First-principles data

DD-PBE0 on HSE06 geometries gives Fe<sub>Ga</sub>–Ge<sub>Ga</sub> in GaN (charge 0, spin 2, about C1 symmetry, nucleus: Ga with 4 N at 1.91 to 1.96 Å, 3.19 Å from the atom with the most spin) an e²qQ/h for ⁶⁹Ga of -10.2 MHz and a site spin magnetisation (Voronoi-cell integration) of 0.006 electrons.